| Compound | Symmetry | Case | Theory | Remark | Result |
|---|---|---|---|---|---|
| AsSe4Th5 | Immm | (010) slab | DFT-PBEsol | - | surface energy 0.8 J/m2 |
| Ni5Si2 | Cccm | S(i) | DFT-r2SCAN | - | binding energy of one added S atom -1.20 eV; volume that one added S atom takes up 15.3 Å³; change of the cell's net moment with one S atom added 0.00 μB |
| Al7Cu8NbO16 | R-3m | - | B3LYP | - | calculated band gap 1.7 eV |
| MgPSSe2 | C2/m | - | HSE06+D3 | - | volume 22 Å³/atom |
| C49 TiSi2 | Cmcm | (131) surface | DFT-r2SCAN | on (131), C next to Ti, H to Si and Ti | barrier to splitting adsorbed CH4 in r2SCAN 1.10 eV; barrier to splitting gaseous CH4 in r2SCAN 0.95 eV; transition-state energy for splitting CH4 in r2SCAN 0.95 eV |
| CuZr2 | C2/m | (31-1) slab | DFT-r2SCAN | - | surface energy 1.7 J/m2 |
| tetragonal La2CoO4 | I4/mmm | - | DFT-r2SCAN | - | shear modulus 71 GPa; Young's modulus 185 GPa |
| PPtSc | P-6m2 | (10-11) slab | DFT-r2SCAN | - | surface energy 1.2 J/m2 |